Formula	Space group	Case	Functional	Result
rhombohedral W₂Zr₂C₃	R3m	under biaxial strain of +1% in the (0001) plane	r²SCAN	lattice constant a 3.197 Å; lattice constant c 30.46 Å; density 10.83 g/cm³; mean distance to the nearest neighbour 2.201 Å; shortest distance from W to its first shell of neighbours 2.115 Å; longest distance from W to its first shell of neighbours 2.143 Å
TiTaNbN3	I4mm	-	GGA-PBEsol	volume 10.1 Å³/atom